| Crystal | Symmetry | System | Theory | Remark | Result |
|---|---|---|---|---|---|
| PdNiGe | P4/nmm, tetragonal | molybdenum-on-palladium substitution, 25% Mo doping | r2SCAN+rVV10 | - | D(E) averaged from about 0.4 eV below to about 0.4 eV above E$_{F}$ 0.596 states/eV per atom |
| CaLaNi4Ge2 | P-6m2 | (11-20) surface, 8.1 Å film | DFT-PBEsol | doubtful | D(E) averaged from about 0.2 eV below to about 0.2 eV above E$_{F}$ 0.788 states/eV per atom |
| Sr3Co2O4Cl2 | I4/mmm | (101) surface, 11.4 Å film | DFT-r2SCAN | - | average nearest-neighbor distance 2.277 Å; film thickness measured between the outermost atomic centers 11.26 Å; closest atom–atom distance 1.856 Å |
| VPt2Pd6 | Fmmm | - | DFT-PBEsol | without LO-TO splitting | highest phonon wavenumber at q = 0 (without LO–TO splitting) 218 cm⁻¹ |